Simulation summary

| Crystal | Space group | System | Theory | Zero-phonon energy for electron capture at a centre of charge 0 [eV] | Relaxation energy for electron capture in charge state 0 [eV] | Average phonon energy ⟨ħω⟩ for electron trapping at a defect of charge 0 [meV] | Lower bound on the Huang–Rhys factor S for electron capture in charge state 0 | Classical ΔEb for nonradiative electron capture at charge 0 [eV] | PL peak position for radiative electron capture by the 0 charge state [eV] |
|---|---|---|---|---|---|---|---|---|---|
| ZnNaP | P4/nmm | C_P center | r2SCAN with HSE06 band edges | 1.36 | 0.38 | 28 | 13.3 | 0.63 | 0.98 |